DFT results

| compound | space group | case | theory | moment within spheres of topmost atoms (Fe) [μB] |
|---|---|---|---|---|
| LuFe2Si2(001) | I4/mmm | outermost layer a half-occupied layer of Lu, subsurface Si | r2SCAN | 2.47 |